BLYP predicts that a (101) slab of IrPtSn4 in P4/mmm, no. 123 (3.7 Å film) has an electron work function of 3.7 eV.